Calculated properties

| compound | theory | remark | conduction band offset E$_{c}$(B$_{0.8}$Mg$_{0.2}$O$_{1.2}$N$_{0.13}$) − E$_{c}$(GaN) [eV] |
|---|---|---|---|
| amorphous B$_{0.8}$Mg$_{0.2}$O$_{1.2}$N$_{0.13}$ deposited on gallium nitride | r2SCAN with hybrid band edges | a learned potential made the glass; this method failed a lab check: barrier for electrons | 3.883 |